We ran r2SCAN+rVV10 on a neutral S vacancy in Ba2Zr3S8 (C2/m) (S-rich) and found that its defect formation energy is 2.83 eV.

We ran DFT (r2SCAN) on a neutral O vacancy in TaVO$_{4}$ (I4$_{1}$md) (μ_O at the O-rich limit) and found that its defect formation energy is 5.99 eV.

We ran DFT (r2SCAN) on a neutral La vacancy in La$_{3}$IrGe$_{2}$ (Pnma) (μ_La at the La-rich limit) and found that its defect formation energy is 3.38 eV.

When a neutral Y vacancy in YZrCo$_{6}$ (R3m) (μ_Y at the Y-rich limit) is calculated with DFT (r2SCAN), the defect formation energy is 1.57 eV.

When a neutral Se vacancy in ordered ZnTe$_{0.8}$Se$_{0.2}$ (P3m1) (μ_Se at the Se-rich limit) is calculated with r2SCAN+rVV10, the defect formation energy is 3.66 eV.

We ran HSE06+D3 on a neutral S vacancy in TlI-type tin(II) sulfide (μ_S at the S-rich limit) and found that its defect formation energy is 2.44 eV.

When a neutral Ga vacancy in YPd$_{5}$Ga$_{2}$ (I4/mmm) (μ_Ga at the Ga-rich limit) is calculated with DFT (r2SCAN), the defect formation energy is 1.52 eV.

When a neutral Te vacancy in Cu2MgSiTe4 (I-42m) (Te-rich) is calculated with r2SCAN+rVV10, the defect formation energy is 2.60 eV.

When a neutral Zn vacancy in ZnZrN$_{2}$ (Pna2$_{1}$) (μ_Zn at the Zn-rich limit) is calculated with DFT (r2SCAN), the defect formation energy is 5.12 eV.

We ran DFT (r2SCAN) on a neutral Sb vacancy in CaPtSb (Pnma) (μ_Sb at the Sb-rich limit) and found that its defect formation energy is 2.61 eV.

We ran DFT (r2SCAN) on a neutral Zr vacancy in ZrTi$_{2}$O$_{6}$ (P1) (μ_Zr at the Zr-rich limit) and found that its defect formation energy is 14.41 eV.

We ran r2SCAN+U on a neutral Ti vacancy in MnTiO3 (R3c) (Ti-rich) and found that its defect formation energy is 9.00 eV.